DFT results

## CdLi (Fd-3m)
BLYP results
average DOS within approximately ±0.2 eV of the Fermi level: 0.312 states/eV per atom
average band velocity magnitude at E<sub>F</sub>: 10.55 10⁵ m/s

## VOCl (Pmmn), two-dimensional structure, 1 ML
PBE+D3(BJ) results
average DOS within approximately ±0.2 eV of the Fermi level: 0.749 states/eV per atom
spin polarization near the Fermi level: 100 %
max. atomic spin moment m<sub>s</sub>: 1.494 Bohr magnetons

## GaSe (P6<sub>3</sub>/mmc), (10-10) facet, thickness t = 16.3 Å
GGA-PBE results
average DOS within approximately ±0.2 eV of the Fermi level: 0.296 states/eV per atom

## WRh3 (P63/mmc), (0001) surface, 8.7 Å film
GGA-PBE results
average DOS within approximately ±0.2 eV of the Fermi level: 1.194 states/eV per atom

## AlGaCu (F-43m), (110) facet, thickness t = 12.2 Å
PBE+D4 results
remark: doubtful
average DOS within approximately ±0.2 eV of the Fermi level: 0.324 states/eV per atom

## CoSe (P4/nmm), two-dimensional structure, number of layers: 2
PBE+D3(BJ) results
remark: doubtful: the average over energy may be far from the value at the Fermi level itself, and can even change the other way
average DOS within approximately ±0.2 eV of the Fermi level: 1.198 states/eV per atom

## Ba<sub>2</sub>P (R-3m), (10-11) facet, thickness t = 15.6 Å
GGA-PBEsol results
average DOS within approximately ±0.2 eV of the Fermi level: 0.591 states/eV per atom

## hexagonal TiB<sub>2</sub>
GGA-PBE results
average DOS within approximately ±0.2 eV of the Fermi level: 0.126 states/eV per atom